DFT results

According to r²SCAN, Mg on Si's site next to Si on C's site in 4H-SiC in P63mc (4H polytype, charge -1, C3v symmetry, local vibrational mode: the 2nd highest of 4, mostly of atoms other than the defect's Mg, 2-fold degenerate, in a phonon gap) has a share of the mode's kinetic energy (on a C 2.40 Å from the defect's Mg) of 0.51, a share of the mode's kinetic energy (on a C 2.03 Å from the defect's Mg, the highest in share of 3 such) of 0.06, a share of the mode's kinetic energy (on a C 2.03 Å from the defect's Mg, the 2nd highest in share of 3 such) of 0.06, a share of the mode's kinetic energy (on a C 2.03 Å from the defect's Mg, the 3rd highest in share of 3 such) of 0.05, a share of the mode's kinetic energy (on a Si 2.63 Å from the defect's Mg) of 0.04 and a share of the mode's kinetic energy (on a Si 2.62 Å from the defect's Mg, the higher in share of 2 such) of 0.04. At the r²SCAN level, Fe on Ga's site next to Li on Ga's site in wurtzite GaN in P63mc (charge -2, Cs symmetry, local vibrational mode: the highest of 9, mostly of atoms other than the defect's Li) (remark: may lie within the host's longitudinal optical band) shows a share of the mode's kinetic energy (on an N 2.02 Å from the defect's Li, the higher in share of 2 such) of 0.32, a share of the mode's kinetic energy (on an N 2.02 Å from the defect's Li, the lower in share of 2 such) of 0.29 and a share of the mode's kinetic energy (on an N 2.03 Å from the defect's Li) of 0.09.